Computed values

wurtzite ZnSe (space group P63mc), (10-10) surface, 13.8 Å film by DFT-PBEsol => surface energy γ 0.37 J/m2; vs experiment: ZnSe (F-43m): surface energy = 0.6 J/m² ((110) face, fracture energy, fracture experiments)
rutile HfO2(100) slab (space group No. 136), 12.0 Å slab by DFT (LDA) (remark: doubtful: it includes the strain energy of another functional's geometry) => surface energy γ 1.64 J/m2
MgTe(10-10) slab (space group No. 181), 6.5 Å slab by PET-OMAD-S (machine-learned potential) => surface energy γ 0.37 J/m2
TiTaCoAl3(010) slab (space group No. 38), 3.8 Å slab by DFT-PBEsol => surface energy γ 1.85 J/m2
zinc-blende CdO(110) slab, 3.5 Å slab by DFT-r2SCAN (remark: doubtful: it includes the strain energy of another functional's geometry) => surface energy γ 0.88 J/m2; vs experiment: CdO (Fm-3m): mean surface energy = 0.5 J/m² (rough surface enthalpy from heat of dissolution of powder, heat of solution calorimetry)
TiSi3C4(11-20) slab (space group No. 156), 6.3 Å slab by PET-OMAD-S (machine-learned potential) => surface energy γ 2.31 J/m2
HfZrTiN3(010) slab (space group No. 44), 8.9 Å slab by DFT-PBE (remark: doubtful: it includes the strain energy of another functional's geometry) => surface energy γ 1.43 J/m2
ordered GaSe0.5S0.5(110) slab (space group No. 31), 10.4 Å slab by DFT (LDA) (remark: doubtful: it includes the strain energy of another functional's geometry) => surface energy γ 0.64 J/m2
CaN2(100) slab (space group No. 139), 7.2 Å slab by PBE+D3 => surface energy γ 0.82 J/m2
LiSi2N3 (space group Cmc21), (110) surface, 4.6 Å film by WC (remark: doubtful: it includes the strain energy of another functional's geometry) => surface energy γ 1.78 J/m2
beta-LiAl(110) slab, 4.5 Å slab by DFT (LDA) (remark: doubtful: it includes the strain energy of another functional's geometry) => surface energy γ 0.81 J/m2
BaPtSi(001) slab (space group No. 198), 6.6 Å slab by DFT-PBE (remark: doubtful: it includes the strain energy of another functional's geometry) => surface energy γ 0.96 J/m2